YbI2 (P-3m1): theory against experiment

Density
- lab: 5.8 g/cm³ (hexagonal)
- calculated, r²SCAN+rVV10: 6.05 g/cm³